AsCsO3 (0001) surface (#148); HSE06, with the vacuum from r2SCAN+rVV10; HSE06 ionization potential: 3.92 eV; electron affinity (EA) from the HSE06 hybrid functional: -0.41 eV
CsTaNbS4 (P21/m), (100) surface; r2SCAN meta-GGA; specific surface energy: 0.38 J m-2
Ba3GeO (#221); DFT (PBE); density: 5.27 g/cm^3; E_compound − E_competing phases: 37 meV per atom; E_coh per atom: 3.80 eV atom⁻¹; density of states at the Fermi level: 0.04 per eV per atom
SiO2 molecular sieve of framework type OFF (355 K, 1 bar), SF6 alone; VASP (PBE-D3); isosteric heat qst: 41.3 kJ/mol; barrier for diffusion through the framework: 0.704 RT
Pt on P on GaP(110); our DFT code (PBE); energy barrier for electrons: 1.04 eV; midgap state density (log10): 13.87 per eV and cm²; W_sep: 1.29 J m-2
LuScV2O8 (I-4m2); HSE06 hybrid DFT; computed smallest valence-to-conduction band separation at the same k-point: 4.30 eV
AlI3TeTl2 (10-1) surface (#4); r2SCAN+rVV10; semilocal IP: 4.86 eV; E_vac − E_CBM (semilocal DFT): 3.07 eV
cation-first MgZn2CdSe4/Ga3InAs4 interface with Ga3InAs4 under +0.826% strain; our DFT code (LDA) (remark: positive if it keeps its carrier in the second material); valence-band discontinuity ΔEV: 1.23 eV; CB offset: 0.0448 eV
Ni2SbY5 (#140); r2SCAN meta-GGA; density: 5.81 g/cm^3; E_compound − E_competing phases: 9 meV per atom; E_coh per atom: 4.61 eV atom⁻¹; density of states at the Fermi level: 0.81 per eV per atom
Li2Ti4Os2Rh3 (I4/mmm), (001) surface; r2SCAN+rVV10; work function φ: 3.01 eV
NiRaSi (10-1) surface (#12), no spin; r2SCAN meta-GGA; work function φ: 2.97 eV
900 °C-grown Si_(1−x)Ge_x:Ga (x = 47%, Ga concentration 10^19.5 cm⁻³); HSE (25% exact exchange in Si, 33% in Ge) defect energies with mass action; log10 of the p-type carrier density in 1/cm³: 19.50; supersaturation expressed as a chemical potential difference: -0.371 eV
10^20.3 cm⁻³ B-doped silicon grown at a temperature of 1200 °C; HSE (25% exact exchange in Si, 33% in Ge) defect energies in mass action; log10 of the p-type carrier density in 1/cm³: 20.30; supersaturation expressed as a chemical potential difference: 0.357 eV
La2O2Se (P-3m1); a learned potential, on slabs that it relaxed and DFT didn't; weighted surface energy ⟨γ⟩ from the Wulff construction (slabs optimised with an ML potential, not with DFT): 0.76 J m-2; area fraction of the dominant facet family in the Wulff shape (MLIP-relaxed slabs, no DFT relaxation): 93 %; flatness of the equilibrium crystal shape from slabs relaxed with a machine-learning potential rather than DFT: 1; equilibrium morphology elongation (slabs optimised with an ML potential, not with DFT): 1.23; ECS sphericity from MLFF-relaxed slabs without DFT relaxation: 0.83
Ba2O5Sc2 (#46); HSE06 hybrid DFT; computed bandgap energy: 4.21 eV
4H-SiC, doped with 10^19.55 cm⁻³ Al, grown at 1200 °C with anion share 1; VASP (PBEsol with hybrid band edges); log10 of the p-type carrier density in 1/cm³: 16.79; decimal logarithm of the compensation charge density in cm⁻³: 17.49; supersaturation expressed as a chemical potential difference: 0.514 eV